First-principles data

PBEsol on r2SCAN+rVV10 geometries predicts that a free-standing (-111) film of 6 cation layers cut from monoclinic (P21/c) Hf0.5Zr0.5O2 (Hf and Zr in alternate planes, with 2 H2O taken up on each face, doped with 1 La for Hf and 1 interstitial H per 44 Å² cell, dopants in the second cation layer at the face with the higher vacuum level before doping) (remark: not checked against measurements; sensitive to the arrangement of H) has a change on doping in the vacuum-level step (face with the higher vacuum level before doping minus face with the lower vacuum level before doping) of 0.23 eV.